Crystal; Space group; Case; Functional; Remark; Result; expt.
orthorhombic CsKPt2O4(010); Amm2; 10.2 Å film; hybrid DFT (HSE06); -; density of states within about 0.2 eV of the Fermi level 0.409 states/eV per atom; -
monoclinic HgZn4SeTe4(010); Cm; 4.3 Å film; DFT-PBEsol; -; surface energy 0.24 J/m²; -
orthorhombic ZnSiN2; -; Bi at the Zn position, 1 in 8; r2SCAN+D4; -; "net spin moment of the cell 1 μB; largest spin moment on one atom 0.166 μB"; -
tetragonal AgZn2MnS4; I-42m; Sb at the S position, 1 in 16; DFT-PBEsol; -; "lattice constant a 5.382 Å; lattice constant c 11.12 Å; mean distance from the doped site to its 4 nearest neighbours 2.617 Å; change in volume per atom 1.860 %"; -
La5Ru3Ga2; I213; Pb substituting for Ga, 1 in 8; DFT-PBEsol; doubtful; substitution energy 0.49 eV; -
rhombohedral Al6Ge5; R-3c; Se at the Ge position (4-fold site), 1 in 30; hybrid DFT (HSE06); -; calculated widest gap near the Fermi level 0.416 eV; -
AgCu4; P4/nmm; (001) surface, 17.1 Å film; hybrid DFT (HSE06); doubtful; work function 4.38 eV; -
wurtzite CdTe; P6_3mc; Cu at the Cd position, 1 in 18; DFT-PBEsol; -; substitution energy 1.21 eV; -
orthorhombic LaCoO3(100); Pnma; 10.6 Å film; DFT (r2SCAN); -; "density of states within about 0.2 eV of the Fermi level 0.185 states/eV per atom; spin polarisation near the Fermi level -40.07 %; largest spin moment on one atom 2.199 μB"; -
cubic Ni6Ga2N; Fm-3m; -; vdW-DF3-opt1; -; density of states within about 0.4 eV of the Fermi level 0.642 states/eV per atom; -
tetragonal Si7C(100); I-42m; 10.3 Å film; TASK; -; electron affinity 4.43 eV; -
tetragonal Ba4SbBiO(100); I4mm; 7.8 Å film; r2SCAN+D4; -; surface energy 0.70 J/m²; -
tetragonal Ti3TaRu2; P4/mmm; Mo at the Ta position, 1 in 4; r2SCAN+SOC; -; substitution energy 0.08 eV; -
tetragonal Cu2ZnI4(101); I-42m; 15.9 Å film; r2SCAN+D3(BJ)-ATM; -; ionization potential 5.40 eV; -
InTeS; Cmcm; P substituting for Te, 1 in 12; WC; -; density of states within about 0.4 eV of the Fermi level 0.186 states/eV per atom; -
orthorhombic SbAsS3; Pnma; Se at the S position (2-fold site), 1 in 24; HSE03+SOC; -; "calculated widest gap near the Fermi level 1.740 eV; calculated gap between filled and empty levels 1.740 eV"; SbAsS3 (amorphous): optical gap = 1.93 eV (film, 298 K, indirect allowed Tauc fit, as-prepared, optical transmission)